Simulation summary

[r²SCAN] NiPtSi₂ [Pmc2₁, #26] (remark: doubtful: it includes the strain energy of another functional's geometry): heat of formation = -0.58 eV per atom
[PBE+D3(BJ)] PdAs₂ [I4/mmm, #139], sheet, layer number N = 1: heat of formation = 0.08 eV per atom
[LDA] InAu₂Ag₂Y [Imm2, #44]: heat of formation = -0.42 eV per atom
[MACE-MPA-0+D3(BJ) (machine-learned potential)] Mo₂W₂Se₇Te [Pm, #6]: heat of formation = -0.59 eV per atom
[MACE-MPA-0 (machine-learned potential)] BiYNa [I4/mmm, #139]: heat of formation = -0.56 eV per atom
[PW91] Sr3AlN3 [P63/m]: heat of formation = -1.13 eV per atom
[GGA-PBEsol] CaC₂ [I4/mmm, #139]: heat of formation = 0.06 eV per atom [measured: formation enthalpy -14.1 kcal/mol (tetragonal)]
[r²SCAN] MgSn2O5 [Cmcm] (remark: doubtful: it includes the strain energy of another functional's geometry): heat of formation = -2.17 eV per atom
[PET-OMAD-S (machine-learned potential)] SnCdAs₂ [R3̄m, #166]: heat of formation = -0.02 eV per atom [measured: SnCdAs2 (I-42d): formation enthalpy -60.7 kJ/mol]
[GGA-PBEsol] Y4TaSbNb2O16 [C2]: heat of formation = -3.11 eV per atom
[PET-OMat-S (machine-learned potential)] Co₅Mn₃La₄Ge₄ [R3m, #160]: heat of formation = -0.32 eV per atom
[MACE-MPA-0 (machine-learned potential)] Ru₂PSb [Pmn2₁, #31]: heat of formation = -0.33 eV per atom
[PBE+D3(BJ)] VMo₂TiTe₈ [Pm, #6], sheet, layer number N = 1: heat of formation = -0.26 eV per atom
[GGA-PBE] NbTaY₂O₈ [P2, #3] (remark: doubtful: it includes the strain energy of another functional's geometry): heat of formation = -3.20 eV per atom
[LDA] Sb2Se3 [Pnma]: heat of formation = -0.21 eV per atom [measured: formation enthalpy -128.7 kJ/mol (298.15 K)]
[GGA-PBE] PdBiSb [P-1]: heat of formation = -0.24 eV per atom